First-principles data

Crystal	Symmetry	Case	Functional	Result
HfSi2C3	P3m1	at 6 GPa	DFT (PBEsol)	calculated direct band gap 1.203 eV
tetragonal Fe4Co2SiGe	P-4m2	+4.5% shear strain between [001] and [100]	optPBE-vdW	D(E) averaged from about 0.2 eV below to about 0.2 eV above EF 0.423 states/eV per atom; spin polarisation near the Fermi level 43.80 %; maximum site-projected spin moment 2.646 μB
cubic CsNbCl6	F-43m	-	DFT (PBEsol)	static dielectric constant 5
trigonal W2Re2S5Te3	P3m1	+2% biaxial strain in the (0001) plane, other dimensions held	r2SCAN+D3(BJ)	calculated energy band gap 0.0 eV